DFT results

compound & space group & theory & result \\
\hline
SrCa2RhO6 & P21/c & r²SCAN & conduction-band effective mass along c 3.4 mₑ; electron m* (∥ b) 5.3 mₑ \\
CuF$_{8}$KPd$_{2}$ & P$\bar{1}$ & r²SCAN & electron effective mass at 4° from [1$\bar{1}$0] 5.0 mₑ; m$_{e}$* at 6° from the ab-plane normal 12 mₑ; electron effective mass at 6° from [110] 25 mₑ \\
C$_{16}$H$_{16}$N$_{2}$O$_{3}$ & P$\bar{1}$ & r2SCAN+rVV10 & electron effective mass at 14° from the normal to the bc plane 3.1 mₑ; electron effective mass m$_{e}$* at 15° from c 6.0 mₑ; electron effective mass m* along a direction tilted 8° from the reciprocal axis b* 43 mₑ \\
CaGe3Br8 & R-3m & r2SCAN+rVV10 & in-plane (ab) electron effective mass 0.35 mₑ; conduction-band effective mass along c 2.5 mₑ \\